Calculated properties

2H-AlN, Mg–Y complex (Mg_Al–Y_Al), charge 0, spin 1/2, about Cs symmetry, nucleus: N with 2 Al at 1.87 to 1.88 Å, 1 Mg at 2.12 Å and 1 Y at 2.17 Å, with the most spin; hybrid DFT (HSE06); Np↑ − Np↓ in the atom's PAW sphere: 0.469 electrons
beta-Ga2O3, Sr-on-Ga substitution, charge 0, spin 1/2, on the Ga site with 6 O at a mean 2.00 Å, about C1 symmetry, nucleus: O with 2 Ga at 1.90 to 2.09 Å and 1 Sr at 2.39 Å, with the most spin; hybrid DFT (HSE06) (remark: a lower, rearranged state exists); Np↑ − Np↓ in the atom's PAW sphere: 0.542 electrons
zincite (ZnO), Ni-on-Zn substitution, charge 0, spin 1, about Cs symmetry, nucleus: O with 1 Ni at 1.97 Å and 3 Zn at 1.97 to 1.98 Å, 1.97 Å from the atom with the most spin; hybrid DFT (HSE06); Np↑ − Np↓ in the atom's PAW sphere: 0.042 electrons
monoclinic HfO2, In–Sc complex (In_Hf–Sc_Hf), charge -1, spin 1/2, about C1 symmetry, nucleus: O with 2 Hf at 2.01 to 2.12 Å and 1 In at 2.11 Å, 2.93 Å from the atom with the most spin; hybrid DFT (HSE06) (remark: a lower, rearranged state exists); Np↑ − Np↓ in the atom's PAW sphere: 0.025 electrons
monoclinic ZrO2 (P21/c), Cl on O's site next to N on O's site, charge +3, spin 1/2, on the O site with 3 Zr at a mean 2.09 Å and the O site with 3 Zr at a mean 2.09 Å, about C1 symmetry, nucleus: O with 1 N at 1.37 Å and 3 Zr at 2.26 to 2.29 Å, 1.37 Å from the atom with the most spin; hybrid DFT (HSE06); Np↑ − Np↓ in the atom's PAW sphere: 0.098 electrons
cubic Y2O3, Ca–Zr complex (Ca_Y–Zr_Y), charge +1, spin 1/2, on the Y site with 6 O at a mean 2.28 Å and the Y site with 6 O at a mean 2.28 Å, about C1 symmetry, nucleus: O with 4 Y at 2.25 to 2.34 Å, 2.85 Å from the atom with the most spin; hybrid DFT (HSE06); Np↑ − Np↓ in the atom's PAW sphere: 0.053 electrons
wurtzite GaN (P63mc), Ca on Ga's site next to Mn on Ga's site, charge +1, spin 1, about Cs symmetry, nucleus: N with 1 Mn at 1.82 Å and 3 Ga at 2.02 to 2.03 Å, 1.82 Å from the atom with the most spin, mean of 2 alike; hybrid DFT (HSE06); Np↑ − Np↓ in the atom's PAW sphere: -0.055 electrons
MgO (Fm-3m), Na on Mg's site, charge 0, spin 1/2, about Cs symmetry, nucleus: O with 6 Mg at 2.09 to 2.13 Å, 2.9 Å from the atom with the most spin, mean of 2 alike; hybrid DFT (HSE06) (remark: HSE06, which gave the structure, may spread the hole too far; its structure isn't quite that of the measured centre); Np↑ − Np↓ in the atom's PAW sphere: 0.038 electrons
alpha-Al2O3, La–Y complex (La_Al–Y_Al), charge +1, spin 1/2, about C1 symmetry, nucleus: O with 4 Al at 1.82 to 1.98 Å, 2.76 Å from the atom with the most spin; hybrid DFT (HSE06); Np↑ − Np↓ in the atom's PAW sphere: 0.017 electrons
α-quartz SiO2 (P3221), Hf on Si's site next to Sn on Si's site, charge +1, spin 1/2, about C1 symmetry, nucleus: O with 1 Sn at 2.01 Å and 1 Hf at 2.28 Å, with the most spin; hybrid DFT (HSE06); Np↑ − Np↓ in the atom's PAW sphere: 0.729 electrons
zircon-type HfSiO4, P–Y complex (P_Si–Y_Hf), charge -1, spin 1/2, about C1 symmetry, nucleus: O with 1 P at 1.68 Å and 2 Hf at 2.08 to 2.19 Å, 1.68 Å from the atom with the most spin; hybrid DFT (HSE06) (remark: this charge is never the stable one); Np↑ − Np↓ in the atom's PAW sphere: 0.122 electrons
zinc-blende BN, Mg–Mg complex (Mg_B–Mg_B), charge 0, spin 1, about C2v symmetry, nucleus: N with 3 B at 1.50 to 1.51 Å and 1 Mg at 1.81 Å, 3.05 Å from the atom with the most spin, mean of 4 alike; hybrid DFT (HSE06) (remark: probably depends on the cell's size); Np↑ − Np↓ in the atom's PAW sphere: 0.063 electrons